First-principles data

Q: What does LDA give for A15 Nb<sub>3</sub>Si (Pm-3n, cubic)?
A: The density of states within about 0.4 eV of the Fermi energy is 1.097 states/eV per atom.